DFT results

r2SCAN meta-GGA predicts that Cs5Ge2TeS6 [P21/c] has a mass per unit volume of 3.60 g/cm³, a decomposition energy (negative if stable) of 11 meV/atom and a cohesive energy of 3.35 eV per atom.
r2SCAN meta-GGA predicts that Zn3TiO5 [Pc] has a mass per unit volume of 5.39 g/cm³, a decomposition energy (negative if stable) of 30 meV/atom and a cohesive energy of 4.77 eV per atom.